La6IrO12 (R-3) by MGGAC => orientationally averaged effective hole mass (harmonic average) 3.909 m₀, max. atomic spin moment ms 1.690 Bohr magnetons
K2TaSBr5 (I4mm) by TASK (remark: doubtful) => orientationally averaged effective hole mass (harmonic average) 1.348 m₀
ZrGeO4 (C2/m) by TM => orientationally averaged effective hole mass (harmonic average) 2.405 m₀
Ag2WSe4 (I-42m) by LDA => orientationally averaged effective hole mass (harmonic average) 0.637 m₀
Ba2CuAg3O4 (C2/m) by PBEsol => orientationally averaged effective hole mass (harmonic average) 0.701 m₀, G_VRH 20.74 GPa, Young's modulus (Voigt–Reuss–Hill average) 56.54 GPa, highest Γ-point phonon frequency of the simulation cell 601.4 1/cm, energy relative to the composition-weighted average of BaCu2O2 and BaAg2O2 in their I41/amd forms -2.989 meV per atom, ν_VRH 0.363
ZnPb2HgS4 (P-42m) by HLE16 => orientationally averaged effective hole mass (harmonic average) 1.020 m₀
BaSr3H6Br2 (Cm) by r2SCAN => orientationally averaged effective hole mass (harmonic average) 0.380 m₀, highest Γ-point phonon frequency of the simulation cell 1053 1/cm, energy relative to the composition-weighted average of Ba2H3Br and Sr2H3Br in their P-3m1 forms 7.816 meV per atom
LiInSeTe (R3m) by SG4 => orientationally averaged effective hole mass (harmonic average) 0.362 m₀
Na2SrSnCl6 (R3) by TASK => orientationally averaged effective hole mass (harmonic average) 3.612 m₀
Li2CdGeSe2S2 (P1) by r2SCAN => orientationally averaged effective hole mass (harmonic average) 0.651 m₀
Li2HgGeS2Te2 (Fmm2) by HSE06 (remark: doubtful) => orientationally averaged effective hole mass (harmonic average) 0.637 m₀
CsAg2ScP2O8 (P-3m1) by PBEsol (remark: doubtful) => orientationally averaged effective hole mass (harmonic average) 4.516 m₀
TaRuAs (F-43m) by LDA => orientationally averaged effective hole mass (harmonic average) 0.609 m₀
Mg2Cd4Se5Te (P3m1) by vdW-DF => orientationally averaged effective hole mass (harmonic average) 0.313 m₀
Hf2TiGeC4 (P3m1) by PBEsol (remark: doubtful: two programs disagree under PBEsol) => orientationally averaged effective hole mass (harmonic average) 1.343 m₀
BaCaF4 (I41/amd) by PBEsol (remark: doubtful) => orientationally averaged effective hole mass (harmonic average) 3.064 m₀